{"formula": "Ge3O3N2", "sg": "Cmc21", "case": "wavelength: 248, thickness: 2000, diameter: 50, bias: 3, gap: HSE06, bands: semilocal", "xc": "AMSET (on r2SCAN's bands)", "electron mobility in the photodiode [cm²/(V s)]": 104.9, "photodiode hole mobility μh [cm²/(V s)]": 4.9}
{"formula": "NaLiZn4In2Te8", "sg": "P-4, #81", "xc": "AMSET (on r2SCAN's bands)", "electron mobility in the photodiode [cm²/(V s)]": 361.5, "photodiode hole mobility μh [cm²/(V s)]": 35.2}
{"formula": "CuBS2", "sg": "Pna21, #33", "case": "wavelength: 355, thickness: 2000, diameter: 80, bias: 5, gap: HSE06, bands: semilocal", "xc": "AMSET (on r2SCAN's bands)", "electron mobility in the photodiode [cm²/(V s)]": 150.0, "photodiode hole mobility μh [cm²/(V s)]": 274.7}
{"formula": "MgGa2SiAs4", "sg": "I-4, #82", "case": "wavelength: 670, thickness: 2500, diameter: 30, bias: 5, gap: HSE06, bands: semilocal", "xc": "AMSET (on r2SCAN's bands)", "electron mobility in the photodiode [cm²/(V s)]": 1448.7, "photodiode hole mobility μh [cm²/(V s)]": 216.6}
{"formula": "SiS2", "sg": "P42/nmc, #137", "case": "wavelength: 248, thickness: 2000, diameter: 50, bias: 3, gap: HSE06, bands: semilocal, shift: 0.6", "xc": "AMSET (on r2SCAN's bands)", "remark": "with an input set by hand", "electron mobility in the photodiode [cm²/(V s)]": 138.8, "photodiode hole mobility μh [cm²/(V s)]": 34.6}
{"formula": "cubic HfMo2O8", "sg": "P213, #198", "case": "wavelength: 213, thickness: 1000, diameter: 30, bias: 2, gap: HSE06, bands: semilocal", "xc": "AMSET (on r2SCAN's bands)", "electron mobility in the photodiode [cm²/(V s)]": 1.6, "photodiode hole mobility μh [cm²/(V s)]": 1.1}
{"formula": "ullmannite-type IrSbS", "case": "wavelength: 405, thickness: 500, diameter: 20, bias: 1.2, gap: HSE06, bands: semilocal", "xc": "AMSET (on r2SCAN's bands)", "electron mobility in the photodiode [cm²/(V s)]": 33.5, "photodiode hole mobility μh [cm²/(V s)]": 164.8}
{"formula": "BaCaInSbO6", "sg": "P21, #4", "case": "wavelength: 266, thickness: 1200, diameter: 40, bias: 3, gap: HSE06, bands: semilocal", "xc": "AMSET (on r2SCAN's bands)", "electron mobility in the photodiode [cm²/(V s)]": 66.3, "photodiode hole mobility μh [cm²/(V s)]": 2.7}